Calculated properties

With HISS + transition-state theory with a kT/h prefactor, we obtain for oxygen vacancy near the a-SiO2/a-InGaZnO4 interface (model 2) (6.6 Å into the amorphous InGaZnO4 from interface 1, total charge +1, reaction: H in the O vacancy → the vacancy + H on a nearby anion) (remark: one path at one site in one model; the products have a lower arrangement; not checked against measurements) a log10 kr (s⁻¹, ZPE-corrected, T = 125 °C) of -1.7 and a log10 kr (s⁻¹, ZPE-corrected, T = 400 °C) of 4.5.

Calculations on an As dangling bond with one As, one Ga and one In back-bond near the Al2O3/As-terminated In0.5Ga0.5As(001) interface (1.4 Å into the In0.5Ga0.5As from interface 2, the lower As-terminated (001) face of In0.5Ga0.5As against Al2O3, total charge 0, reaction: among the atoms of As• + HF, a step that breaks As-H and forms As-H) with LC-ωPBE + transition-state theory with a kT/h prefactor (remark: one path at one site in one model; a more direct path may be much lower; the dangling bond's spin starts on another atom; more than one step, with one saddle converged; the products have a lower arrangement; not checked against measurements) yield a log10 kr (s⁻¹, ZPE-corrected, T = 125 °C) of -22.2 and a log10 kr (s⁻¹, ZPE-corrected, T = 400 °C) of -7.6.

With r2SCAN + transition-state theory with a kT/h prefactor, we obtain for a near-interface C dangling bond with three Si neighbours in SiO2 on the polar 4H-SiC surfaces (0.8 Å into the 4H-SiC from interface 2, the C face, (000-1), of 4H-SiC against SiO2, total charge 0, reaction: C• + H2 → C-H + H) (remark: one path at one site in one model; the H2 is bound to the site; the released atom ends up bonded, not free; the same calculation in HSE06 missed its lab check) a log10 kr (s⁻¹, ZPE-corrected, T = 125 °C) of 3.7 and a log10 kr (s⁻¹, ZPE-corrected, T = 400 °C) of 7.7.

Calculations on O vacancy in the vicinity of the a-InGaZnO4/a-Al2O3 interface (2.4 Å into the amorphous InGaZnO4 from interface 1, total charge 0, reaction: the O vacancy + H2 → 2 H on its cations) with r2SCAN+rVV10 + transition-state theory with a kT/h prefactor (remark: one path at one site in one model; the H2 is bound to the site; may include a change elsewhere in the stack; not checked against measurements) yield a log10 kr (s⁻¹, ZPE-corrected, T = 125 °C) of -6.4 and a log10 kr (s⁻¹, ZPE-corrected, T = 400 °C) of 1.7.